DFT results

At the DFT-r2SCAN level, RbEu(SO₄)₂ (C2/c) shows a shear modulus of 18.2 GPa, a Young's modulus of 46.2 GPa, a Poisson ratio of 0.27, a density of 4.20 g/cm³, a hydrostatic bulk modulus of 31.8 GPa and a universal anisotropy index of 1.4.
At the DFT-r2SCAN level, Sc₆SnSe₅ (C2/m) shows a nearest neighbours (Sc–Se) of 2.73 Å and a nearest neighbours (Sc–Sn) of 2.81 Å.
According to r2SCAN+U+rVV10, CsMnI₃ (P6₃/mmc) has a mean spins with what they induce (Mn) of 5 μB.
According to DFT-r2SCAN, RhAu₄ (I4/m) has an absorption of a small sphere in water (400 to 700 nm) of 14 μm²/μm³ and an absorption of a small sphere in water (700 to 1350 nm) of 3.9 μm²/μm³.
At the r2SCAN+U level, SrMnIrO₆ (P312) shows an electron effective mass of 7.00 m_e.
At the DFT-r2SCAN level, BaAgRu₂O₈ (C2/m) shows a mean spins with what they induce (Ru) of 1.49 μB.
At the r2SCAN+rVV10 level, C11H14ClN3O3S (P-1) shows an electrons per atom (filled shells, N 2p) of 3.3, a band centre from the valence band top (filled shells, N 2p) of -6.09 eV, an electrons per atom (filled shells, S 3p) of 3.7, a band centre from the valence band top (filled shells, S 3p) of -3.62 eV, an electrons per atom (filled shells, Cl 3p) of 5.7 and a band centre from the valence band top (filled shells, Cl 3p) of -1.43 eV.
At the DFT-r2SCAN level, Ca3Rh2Zn3 (Cmcm) shows a field gradient Vzz (Rh) of -1.55 ×10²¹ V/m² and a field gradient's asymmetry (Rh) of 0.33.
At the r2SCAN+rVV10 level, LiAu₃ZrTe₄ (P-43m) shows a volume of 28 Å³/atom.
At the r2SCAN shifted to the HSE06 gap level, NpPuO₄ (R-3m) shows a refractive index at long wavelengths of 2.37, an electronic permittivity of 5.62, a refractive index at 589 nm of 2.53, a birefringence at long wavelengths of 0.155, a birefringence at 589 nm of 0.242 and an onset of direct absorption at 1 per μm of 2.88 eV.
At the r2SCAN+rVV10 shifted to the HSE06 gap level, Ag₂Ga₂Te₃S (C2) shows a refractive index at 589 nm (nearly perpendicular to the bc plane) of 3.35, a refractive index at 589 nm (at 7° from c) of 3.41 and a refractive index at 589 nm (along b) of 3.42.
According to r2SCAN+rVV10, Cs₂Co₂PdSe₄ (Fmmm) has an electron density of states mass of 2.5 m_e, an effective density of conduction states at 300 K of 9.8e+19 per cm³, a distance to the next conduction band of its spin of 0.41 eV, a hole mass of 5.0 m_e, a hole density of states mass of 11 m_e and an effective density of valence states at 300 K of 8.8e+20 per cm³.
According to DFT-r2SCAN, SrPtAs₂ (P2/m) has a reflectance (450 nm) of 39 %, a reflectance (550 nm) of 42 %, a reflectance (633 nm) of 44 % and a reflectance (650 nm) of 45 %.
According to DFT-r2SCAN, Y4O4S3 (Amm2) has a gap slope with pressure of 10.1 meV/GPa, a calculated gap slope with log volume of -1.02 eV, a calculated least direct gap slope with log volume of -1.02 eV and a hydrostatic bulk modulus of 101 GPa.
At the DFT-HSE06 level, LiInBr4 (P-42c) shows a calculated least direct gap of 4.08 eV, a calculated band gap with spin-orbit coupling of 3.92 eV and a calculated least direct gap with spin-orbit coupling of 3.92 eV.
According to r2SCAN+rVV10, C₆H₅IO (P2₁2₁2₁) has a nearest neighbours (H–O) of 0.99 Å, a nearest neighbours (C–H) of 1.08 Å, a nearest neighbours (C–O) of 1.37 Å, a nearest neighbours (C–C) of 1.39 Å and a nearest neighbours (C–I) of 2.10 Å.
At the DFT-r2SCAN level, Mg4Pd2Zn3 (P-3m1) shows a resistivity times mean free path along worst axis of 13.1 ×10⁻¹⁶ Ω m².
At the DFT-r2SCAN level, Co2NiPt9 (P4/mmm) shows a density of 18.6 g/cm³.
According to DFT-r2SCAN, Mg5In4Ga (P4/mmm) has a width of hyperbolic range of 0.07 eV and a mean interband ε2 from 800 to 2500 nm of 19.
According to r2SCAN+U, Sr₂Cr₂F₁₀·H₂O (Cmce) has a mean Bader basin volume (Sr) of 16.2 Å³, a mean Bader basin volume (Cr) of 7.6 Å³, a mean Bader basin volume (O) of 15.6 Å³, a mean Bader basin volume (H) of 1.4 Å³ and a mean Bader basin volume (F) of 14.0 Å³.
According to DFT-r2SCAN, K₂Mg(NH₂)₄ (P2₁/c) has a calculated least direct gap of 3.07 eV.
At the DFT-r2SCAN level, Rb₂K₂OsO₄ (C2/m) shows an energy above hull of 3 meV/atom, a cohesive energy of 3.96 eV/atom, a density of 4.63 g/cm³ and a formation energy with spin-orbit coupling of -1.439 eV/atom.
According to DFT-r2SCAN, La₂CuAlS₅ (Cmc2₁) has an electron density of states mass of 0.95 m_e, an effective density of conduction states at 300 K of 2.3e+19 per cm³, a distance to the next conduction band of 0.33 eV, a hole mass of 1.0 m_e, a hole density of states mass of 1.4 m_e and an effective density of valence states at 300 K of 3.9e+19 per cm³.
According to DFT-r2SCAN, Ni₈Al (I4/mmm) has an interband ε2 (3 eV) of 11 and an interband ε2 (5 eV) of 5.2.